Calculated properties

Compound, System, Method, Remark, ΔE_elec (quartet − doublet) [eV]
gaseous NiH(dmamp)⁺, "doublet, cation of: (1-dimethylamino-2-methyl-2-propoxo)hydridonickel", r2SCAN-D4//ωB97X-D3(BJ), -, 0.41
gaseous MnCp(CO)(N2)⁻, "doublet, anion of: carbonyl(cyclopentadienyl)(dinitrogen)manganese", B2GP-PLYP-D3(BJ)//ωB97X-D3(BJ), "the quartet is spin-contaminated, so the true gap may differ much", 0.66
gaseous MnCp(CO)(CNMe)⁻, "doublet, anion of: carbonyl(cyclopentadienyl)(methyl isocyanide)manganese", r2SCAN-D4//ωB97X-D3(BJ), "the quartet is spin-contaminated, so the true gap may differ much", 1.24